First-principles data

Crystal & Case & Method & Hirshfeld charge on the Se atom [e] & Hirshfeld charge on the Cl atom [e] & Hirshfeld charge on the tert-butoxo ligand [e] \\
\hline
gaseous SeCl(OtBu) & name: (tert-butoxo)chloroselenium & ωB97X-D3(BJ) & 0.19 & -0.12 & -0.07 \\